Computed values

r2SCAN+U predicts that CdNi$_{2}$TeO$_{6}$ in R3 has a calculated min. direct gap of 2.03 eV. r2SCAN meta-GGA gives the (010) surface of KGeON in Pca21 a surface energy γ of 0.26 J m⁻². r2SCAN meta-GGA gives ZrTi$_{3}$ in P6$_{3}$/mmc an E$_{form}$ of 0.04 eV per atom. r2SCAN meta-GGA gives ScF in Fm$\bar{3}$m (spin-restricted) an E$_{form}$ of -1.95 eV per atom.